Calculated properties

Calculations on the reaction MoO2(acac)2(g) + Al(CH3)3(g) → Mo(s) + Al(acac)(CH3)2(g) + 1/2 CH3C(O)CHCCH2(g) + 7/2 HCHO(g) (acac: acetylacetonate) with ωB97M-V with measured sublimation enthalpies (remark: this method missed its lab check) yield an enthalpy of reaction at 298 K of 2.30 eV. With DFT-HSE06, we obtain for the complex formed by interstitial oxygen and a substitutional silicon atom in diamond-cubic Ge [No. 227] (most favourable atomic arrangement for each defect charge) a minimum principal component of the elastic dipole tensor for q = 0 (positive = expansive) of 0.7 eV, a P2 (q = 0), elastic dipole tensor eigenvalue with P1 ≤ P2 ≤ P3 (positive for expansion) of 1.0 eV and an elastic dipole tensor, max. principal value (q = 0, > 0 for expansion) of 13.4 eV. With DD-PBE0 on HSE06 geometries, we obtain for the complex formed by a vacant oxygen site and a zirconium substitutional on lanthanum in A-type La2O3 (charge 0, spin 1/2, on the O site with 4 La at a mean 2.39 Å, about Cs symmetry, nucleus: La with 7 O at 2.37 to 2.88 Å, 3.62 Å from the atom with the most spin, mean of 2 alike) (remark: this charge is never the stable one) a spin-up minus spin-down electron count in the atom's Voronoi cell of 0.041 electrons. With rev-vdW-DF2//r2SCAN+rVV10, we obtain for fluorinated bixbyite Y2O3(111), with 3.1 bridging F per nm², after adsorbing 3.1 HF per nm² (1.94 nm² cell) (remark: a rebuilt layer, which a real surface needn't reach) a ΔV_vac relative to the unmodified surface, referenced to the bulk-like potential in the slab interior of -1.07 eV. Calculations on the band of the bend of SH bonded to Zn (one mode per cell) at the reacting site before the step S-H* + MoO2Cl2 → S-MoO2Cl* + HCl on zincblende ZnS(110) surface with one H2S adsorbed per surface Zn atom and 1/3 of the molecules dissociated to SH + H (supercell cross-section 1.2 nm²) with DFT-PBEsol yield a harmonic vibrational wavenumber ν̃ of 547 cm^-1. With optB88-vdW//rev-vdW-DF2, we obtain for the reaction Rh(hfac)(CO)2(g) + 3 NH3(g) → Rh(s) + 3 HCN(g) + 4 CO(g) + 1/2 H2(g) + 6 HF(g) (hfac: hexafluoroacetylacetonate) (remark: this method missed its lab check, putting depositions too far uphill) a ΔE_rxn (electronic) of 6.24 eV, a reaction free energy at 200 °C with each gas at 1 bar of -1.54 eV, a reaction free energy at 300 °C with each gas at 1 bar of -2.98 eV and a reaction free energy at 400 °C with each gas at 1 bar of -4.42 eV. With rev-vdW-DF2, we obtain for a single chlorine adatom on a free-standing 2H-WSe2 monolayer compressed biaxially by 2% (remark: its spin or shape changed in this method; not checked against measurements) a binding energy of the free neutral atom to the sheet (positive if bound) of 1.19 eV. Calculations on an In atom (bonded to 5 O; 3.21 Å from the defect) at interstitial H (charge -1; as H on metal; nearest metals In at 1.8 Å, In at 1.9 Å, In at 2.9 Å, In at 3.2 Å and In at 3.3 Å) in amorphous In-Ga oxide (In:Ga = 3:1) with LAK on r2SCAN geometries (remark: such values missed their lab check, which had only other elements; a learned potential made the glass; usually not the lowest form at this charge) yield a nuclear quadrupole interaction constant C_Q(¹¹⁵In) of 254 MHz.